Calculated properties

C2O5F2 [P41212] | r2SCAN+rVV10 | volume: 11.8 Å³/atom